DFT results

formula; space group; case; theory; surface energy [J m⁻²]
NaPaIr2; Fm-3m; (110) surface; r²SCAN; 0.86
lanthanum gold oxide La2AuO2; I4/mmm, tetragonal; (001) face; r²SCAN+rVV10; 0.94
radium gold antimonide RaAuSb; P6_3/mmc, hexagonal; (21-30) face; r²SCAN+rVV10; 0.76
silver antimonide Ag11Sb; P-3m1, trigonal; (0001) face; r²SCAN; 0.70
(310) intermetallic La4Sn surface; I4/m, tetragonal; -; r²SCAN+rVV10; 0.92
(211) intermetallic Y2RhPt surface; Fm-3m, cubic; -; r²SCAN; 1.30
(211) intermetallic La3Tl surface; Pm-3m, cubic; -; GGA-PBE; 0.83
(10-12) AlB2-type ThNi2 surface; -; non-spin-polarized; GGA-PBE; 1.44
thorium copper silicide ThCu2Si2; I4/mmm, tetragonal; (112) face; r²SCAN+rVV10; 1.74
barium strontium platinum phosphide Ba6Sr2Pt3P3; R3, rhombohedral; (21-31) face; r²SCAN; 0.52
(21-30) actinium nitride surface; P6_3mc, hexagonal; -; r²SCAN+rVV10; 0.90
(110) orthorhombic Au2Pb surface; -; -; r²SCAN; 0.63
LaAuSi; P-6m2; (10-11) surface; r²SCAN+rVV10; 1.24
iridium platinum tin phosphide IrPtSnP; I4mm, tetragonal; (001) face, terminated at a different atomic plane; r²SCAN; 0.23
magnesium gallium boride Mg4Ga3B6; Pmmm, orthorhombic; (001) face; r²SCAN; 0.69
TbRu2Si2; I4/mmm; (001) surface, another cut; r²SCAN; 1.68
(110) intermetallic VW surface; P4/nmm, tetragonal; -; GGA-PBE; 2.89
cobalt actinium oxide CoAcO3; Pm-3m, cubic; (211) face, terminated at a different atomic plane; r²SCAN; 1.75
(110) intermetallic TiMo2 surface; I4/mmm, tetragonal; -; GGA-PBE; 2.44
protactinium silicide Pa3Si; Pm-3m, cubic; (111) face; GGA-PBE; 1.42
SrNi2Sb2; I4/mmm; (105) surface, no spin; r²SCAN+rVV10; 0.82
holmium palladium germanide HoPdGe; Imm2, orthorhombic; (010) face; r²SCAN; 1.53
ThNF; P4/nmm; (102) surface; r²SCAN+D4; 0.84
(105) ThGeSi surface; I-4m2, tetragonal; -; r²SCAN+rVV10; 0.99
cobalt rhodium oxide CoRhO3; Pna2_1, orthorhombic; (100) face, non-spin-polarized; r²SCAN; 2.08
barium zinc bismuth antimonide BaZnBiSb; I4/mmm, tetragonal; (102) face; r²SCAN+rVV10; 0.63
(310) intermetallic Ba2CaPd2 surface; P4/mbm, tetragonal; -; r²SCAN; 0.52
cesium nickel sulfide CsNi2S2; I4/mmm, tetragonal; (101) face; GGA-PBE; 0.20
cadmium iodide CdI; P2_1/m, monoclinic; (11-1) face; r²SCAN+D4; 0.17
barium palladium hydride Ba2PdH; I4_1/amd, tetragonal; (100) face; r²SCAN; 0.39
OsPtSi; Pnma; (101) surface; r²SCAN; 2.12
barium rhodium boride Ba2Rh5B4; Fmmm, orthorhombic; (010) face, terminated at a different atomic plane; r²SCAN; 1.31